{"formula": "In-Ga-Zn oxide (amorphous, 1:3:6 metal atomic ratio)", "case": "Zn atom (neighbours O at 1.90, 1.96 and 1.98 Å; nearest metal Zn at 2.69 Å; 1.9 Å from the defect) at an O vacancy holding one H (charge 0; as H on metal; the missing O was bonded to 1 Ga and 3 Zn; nearest metals Zn at 1.5 Å, Zn at 1.9 Å, Zn at 2.3 Å, Ga at 2.5 Å and In at 3.6 Å)", "xc": "HSE06 on r2SCAN geometries", "remark": "not checked against measurements; a learned potential made the glass; it may ionize in a larger cell; the isotropic part lacks core polarization; this form is never the stable one in HSE06", "Fermi contact term a_iso for ⁶⁷Zn [MHz]": 250, "⁶⁷Zn HFC tensor principal value of least magnitude [MHz]": 236, "zinc-67 principal hyperfine parameter A of intermediate magnitude [MHz]": 241, "principal ⁶⁷Zn hyperfine coupling constant of largest magnitude [MHz]": 274}
{"formula": "underdense amorphous InGaZnO₄ of density 4.75 g/cm³", "case": "Zn atom (neighbours O at 1.89, 1.95 and 2.23 Å; nearest metal Zn at 2.74 Å; 4.93 Å from the defect) at an O vacancy holding one H (charge 0; as H on metal; the missing O was bonded to 1 In and 3 Zn; nearest metals Zn at 1.8 Å, Zn at 1.9 Å, In at 2.1 Å, Zn at 2.3 Å and Zn at 3.4 Å)", "xc": "r2SCAN", "remark": "not checked against measurements; a learned potential made the glass; the isotropic part lacks core polarization; this form is never the stable one in HSE06", "Fermi contact term a_iso for ⁶⁷Zn [MHz]": 173, "⁶⁷Zn HFC tensor principal value of least magnitude [MHz]": 161, "zinc-67 principal hyperfine parameter A of intermediate magnitude [MHz]": 168, "principal ⁶⁷Zn hyperfine coupling constant of largest magnitude [MHz]": 189}
{"formula": "amorphous In-Zn oxide (In:Zn = 1:2)", "case": "Zn atom (neighbours O at 1.87, 2.00 and 2.03 Å; nearest metal Zn at 2.75 Å; 1.94 Å from the defect) with the most spin in its sphere at an O vacancy with one H 2.7 Å away (charge 0; as H on metal; the missing O was bonded to 1 In and 3 Zn; the metals nearest to the vacant site are Zn at 1.8 Å, Zn at 1.9 Å, Zn at 1.9 Å, In at 2.6 Å and In at 2.9 Å)", "xc": "HSE06 on r2SCAN geometries", "remark": "not checked against measurements; a learned potential made the glass; it may ionize in a larger cell; the isotropic part lacks core polarization; this form is never the stable one in HSE06", "Fermi contact term a_iso for ⁶⁷Zn [MHz]": 309, "⁶⁷Zn HFC tensor principal value of least magnitude [MHz]": 297, "zinc-67 principal hyperfine parameter A of intermediate magnitude [MHz]": 300, "principal ⁶⁷Zn hyperfine coupling constant of largest magnitude [MHz]": 331}
{"formula": "amorphous Ga-Zn oxide (Ga:Zn = 1:5)", "case": "Zn atom (neighbours O at 1.96, 2.00, 2.12 and 2.20 Å; H at 1.88 Å; nearest metal Zn at 2.74 Å; 1.88 Å from the defect) at an O vacancy holding one H (charge 0; as H on metal; the missing O was bonded to 4 Zn; nearest metals Zn at 1.9 Å, Zn at 1.9 Å, Zn at 2.2 Å, Zn at 2.7 Å and Zn at 2.9 Å)", "xc": "LAK on r2SCAN geometries", "remark": "not checked against measurements; a learned potential made the glass; it may ionize in a larger cell; the isotropic part lacks core polarization; this form is never the stable one in HSE06", "Fermi contact term a_iso for ⁶⁷Zn [MHz]": 18.8, "⁶⁷Zn HFC tensor principal value of least magnitude [MHz]": 17.2, "zinc-67 principal hyperfine parameter A of intermediate magnitude [MHz]": 17.9, "principal ⁶⁷Zn hyperfine coupling constant of largest magnitude [MHz]": 21.2}
{"formula": "In-Ga-Zn oxide (amorphous, 1:1:2 metal atomic ratio)", "case": "Zn atom (neighbours O at 1.87, 1.99, 2.02 and 2.03 Å; nearest metal Zn at 2.95 Å; 4.84 Å from the defect) at an O vacancy with one H 3.1 Å away (charge 0; as H on metal; the missing O was bonded to 2 Ga and 1 Zn; the metals nearest to the vacant site are In at 1.9 Å, Zn at 2.2 Å, Ga at 2.7 Å, In at 3.0 Å and Ga at 3.1 Å)", "xc": "HSE06 on r2SCAN geometries", "remark": "not checked against measurements; a learned potential made the glass; it may ionize in a larger cell; the isotropic part lacks core polarization; this form is never the stable one in HSE06", "Fermi contact term a_iso for ⁶⁷Zn [MHz]": 15.3, "⁶⁷Zn HFC tensor principal value of least magnitude [MHz]": 14.1, "zinc-67 principal hyperfine parameter A of intermediate magnitude [MHz]": 14.6, "principal ⁶⁷Zn hyperfine coupling constant of largest magnitude [MHz]": 17.3}
{"formula": "amorphous In-Ga-Zn oxide (In:Ga:Zn = 1:1:4)", "case": "Zn atom (neighbours O at 1.90, 1.95, 2.01 and 2.06 Å; nearest metal Zn at 2.81 Å; 4.79 Å from the defect) at an O vacancy holding one H (charge 0; as H on metal; the missing O was bonded to 1 In and 2 Zn; nearest metals Zn at 1.6 Å, In at 2.1 Å, In at 2.5 Å, Ga at 3.0 Å and Zn at 3.0 Å)", "xc": "r2SCAN", "remark": "not checked against measurements; a learned potential made the glass; the isotropic part lacks core polarization; this form is never the stable one in HSE06", "Fermi contact term a_iso for ⁶⁷Zn [MHz]": 13.4, "⁶⁷Zn HFC tensor principal value of least magnitude [MHz]": 12.6, "zinc-67 principal hyperfine parameter A of intermediate magnitude [MHz]": 12.9, "principal ⁶⁷Zn hyperfine coupling constant of largest magnitude [MHz]": 14.6}
{"formula": "In-Ga-Zn oxide (amorphous, 5:1:6 metal atomic ratio)", "case": "Zn atom (neighbours O at 1.93, 1.96, 2.02 and 2.07 Å; nearest metal In at 2.86 Å; 4.72 Å from the defect) at an O vacancy with one H 2.4 Å away (charge 0; as H on metal; the missing O was bonded to 2 In and 2 Zn; the metals nearest to the vacant site are In at 1.8 Å, In at 2.0 Å, In at 2.5 Å, Zn at 2.5 Å and Zn at 2.8 Å)", "xc": "r2SCAN", "remark": "not checked against measurements; a learned potential made the glass; it may ionize in a larger cell; the isotropic part lacks core polarization; this form is never the stable one in HSE06", "Fermi contact term a_iso for ⁶⁷Zn [MHz]": 15.1, "⁶⁷Zn HFC tensor principal value of least magnitude [MHz]": 14.3, "zinc-67 principal hyperfine parameter A of intermediate magnitude [MHz]": 14.6, "principal ⁶⁷Zn hyperfine coupling constant of largest magnitude [MHz]": 16.4}
{"formula": "amorphous ternary oxide containing gallium and zinc in a mole ratio of 1 to 2", "case": "Zn atom (neighbours O at 1.93 and 1.97 Å; H at 1.64 Å; nearest metal Zn at 2.78 Å; 1.58 Å from the defect) at an O vacancy holding one H (charge 0; as H on metal; the missing O was bonded to 4 Zn; nearest metals Zn at 1.5 Å, Zn at 1.6 Å, Zn at 1.8 Å, Zn at 2.4 Å and Zn at 3.5 Å)", "xc": "LAK on r2SCAN geometries", "remark": "not checked against measurements; a learned potential made the glass; the isotropic part lacks core polarization; this form is never the stable one in HSE06", "Fermi contact term a_iso for ⁶⁷Zn [MHz]": -33.0, "⁶⁷Zn HFC tensor principal value of least magnitude [MHz]": -19.4, "zinc-67 principal hyperfine parameter A of intermediate magnitude [MHz]": -37.6, "principal ⁶⁷Zn hyperfine coupling constant of largest magnitude [MHz]": -42.0}
{"formula": "amorphous Ga-Zn oxide (Ga:Zn = 2:1)", "case": "Zn atom (neighbours O at 1.88, 1.90 and 1.92 Å; nearest metal Ga at 2.69 Å; 3.62 Å from the defect) at an O vacancy holding one H (charge 0; as H on metal; the missing O was bonded to 3 Ga; nearest metals Ga at 2.2 Å, Ga at 2.3 Å, Ga at 2.4 Å, Ga at 2.7 Å and Zn at 3.0 Å)", "xc": "HSE06 on r2SCAN geometries", "remark": "not checked against measurements; a learned potential made the glass; the isotropic part lacks core polarization; this form is never the stable one in HSE06", "Fermi contact term a_iso for ⁶⁷Zn [MHz]": 38.4, "⁶⁷Zn HFC tensor principal value of least magnitude [MHz]": 30.7, "zinc-67 principal hyperfine parameter A of intermediate magnitude [MHz]": 33.3, "principal ⁶⁷Zn hyperfine coupling constant of largest magnitude [MHz]": 51.4}